Calculated properties

compound  space group  functional  remark  result
rocksalt NSc  -  DFT-r2SCAN  -  total magnetic moment per atom 0.00 μ_B/atom
P63/mmc Dy(10-10) on Ia-3 Gd2O3(110)  -  r2SCAN+rVV10  this method failed a lab check: work of separation  work per unit area to separate the interface into two free surfaces 2.15 J/m^2
InGaSb$_{2}$(100) [P$\bar{4}$m2] [zincblende (110)] on top of GdScO$_{3}$(100) [Pnma]  -  r2SCAN+rVV10  -  work per unit area to separate the interface into two free surfaces 0.587 J/m^2; closest atomic contact across the interface 2.20 angstrom; interface dipole 0.717 eV
CoGa(111) [Pm$\bar{3}$m] on top of ZrO$_{2}$(100) [P4$_{2}$/nmc]  -  r2SCAN+rVV10  -  closest atomic contact across the interface 1.92 angstrom; interface dipole 1.22 eV
NdTe(100) [Fm$\bar{3}$m] on top of MoTe$_{2}$(0001) [P6$_{3}$/mmc]  -  r2SCAN+rVV10  -  closest atomic contact across the interface 3.22 angstrom; interface dipole -1.12 eV
Ti$_{5}$Si$_{4}$(001) [P4$_{1}$2$_{1}$2]/KH(110) [Fm$\bar{3}$m] contact  -  r2SCAN+rVV10 with HSE06 band edges  this method failed a lab check: a barrier's change between two metals on one substrate  Schottky barrier to the conduction band 1.05 eV; Schottky barrier to the valence band 3.46 eV
GaAs/GaAs$_{0.5}$P$_{0.5}$ (substrate: GaAs(001))  -  HSE06 + spin-orbit coupling  -  electron barrier from GaAs into GaAs$_{0.5}$P$_{0.5}$ 0.285 eV; hole barrier from GaAs into GaAs$_{0.5}$P$_{0.5}$ 0.144 eV; calculated band gap E$_{g}$ of GaAs 1.30 eV; calculated band gap E$_{g}$ of GaAs$_{0.5}$P$_{0.5}$ 1.73 eV
Al$_{0.625}$Ga$_{0.375}$N/AlN (substrate: GaN(0001))  -  HSE06 + spin-orbit coupling  this method failed a lab check: barrier for holes  hole barrier from Al$_{0.625}$Ga$_{0.375}$N into AlN 0.152 eV
vertical GaTe/Mo$_{0.75}$W$_{0.25}$Te$_{2}$ heterostructure of monolayers  -  r2SCAN+rVV10 with HSE06 band edges  this method failed a lab check: barrier for holes  hole barrier from Mo$_{0.75}$W$_{0.25}$Te$_{2}$ into GaTe 0.654 eV
HoMg(111) [Pm$\bar{3}$m] on top of SrZn$_{2}$P$_{2}$(0001) [P$\bar{3}$m1]  -  r2SCAN+rVV10  this method failed a lab check: work of separation  work per unit area to separate the interface into two free surfaces 2.25 J/m^2
BeSe(110) [F$\bar{4}$3m] on top of GdAlO$_{3}$(001) [Pnma], fit 2  -  r2SCAN+rVV10  -  work per unit area to separate the interface into two free surfaces 1.88 J/m^2; closest atomic contact across the interface 1.57 angstrom; interface dipole 1.76 eV
P63/mmc InSe(0001) on Cmcm Ta3N5(001)  -  r2SCAN+rVV10  -  work per unit area to separate the interface into two free surfaces 0.446 J/m^2; closest atomic contact across the interface 2.95 angstrom; interface dipole -0.425 eV
As(0001)–1L-ZrNCl interface  -  r2SCAN+rVV10 with HSE06 band edges  this method failed a lab check: a barrier's change between two contacts, against spectra  Schottky barrier to the conduction band 0.234 eV; Schottky barrier to the valence band 2.65 eV
Pt/InGaAs$_{2}$(110) contact  -  r2SCAN with HSE06 band edges  this method failed a lab check: a barrier's change between two contacts on one III–V crystal; this method failed a lab check: a barrier's change between two nitrides or other such compounds on Si or Ge  Schottky barrier to the conduction band 0.102 eV; Schottky barrier to the valence band 0.417 eV
Cu$_{3}$Al(001) [Pmmn]/AgLaOS(001) [P4/nmm] contact, fit 2  -  r2SCAN+rVV10 with HSE06 band edges  this method failed a lab check: a barrier's change between two metals on one substrate  Schottky barrier to the conduction band 1.54 eV; Schottky barrier to the valence band 0.855 eV
I41/amd SrCu2O2(100) on P3221 SiO2(10-10)  -  r2SCAN+rVV10  -  closest atomic contact across the interface 1.65 angstrom
Ti(0001) [P6$_{3}$/mmc] on top of CuGaS$_{2}$(101) [I$\bar{4}$2d]  -  r2SCAN+rVV10  this method failed a lab check: work of separation  work per unit area to separate the interface into two free surfaces 3.10 J/m^2
Ibam SiSe2(010) on F-43m CdS(110), fit 2  -  r2SCAN+rVV10 with HSE06 band edges  -  hole barrier from SiSe$_{2}$ into CdS 0.0647 eV; electron barrier from CdS into SiSe$_{2}$ 0.611 eV
CuNiTi  I4mm, no. 107  DFT-r2SCAN  -  calculated density 7.46 g cm⁻³; energy relative to competing phases -23 meV/atom; E$_{coh}$ 4.72 eV atom⁻¹; density of states at the Fermi energy 0.43 per eV per atom
Pd$_{4}$Se(100) [P$\bar{4}$2$_{1}$c] on top of InGaN$_{2}$(100) [Pmc2$_{1}$] [wurtzite (11-20)]  -  r2SCAN+rVV10  this method failed a lab check: work of separation  work per unit area to separate the interface into two free surfaces 2.66 J/m^2
amorphous Nb0.7Ti0.3O2.35 on 4H-SiC  -  DFT-r2SCAN  a learned potential made the glass  insulator mass density ρ 3.11 g cm⁻³; ion-clamped dielectric constant of the insulator 3.55
Ag(110) [Fm$\bar{3}$m] on top of HfZrO$_{4}$(101) [P$\bar{1}$] [baddeleyite (-101)]  -  r2SCAN+rVV10  -  closest atomic contact across the interface 2.27 angstrom; interface dipole 0.405 eV
Cs$_{2}$S(001) [Pnma]/Si(100) [Fd$\bar{3}$m] interface, fit 2  -  r2SCAN+rVV10 with HSE06 band edges  -  hole barrier from Cs$_{2}$S into Si -1.32 eV; electron barrier from Si into Cs$_{2}$S 0.785 eV
Ni(111)/corundum-structured Al$_{2}$O$_{3}$(01$\bar{1}$2)  -  r2SCAN+rVV10  -  metal–substrate distance 1.99 angstrom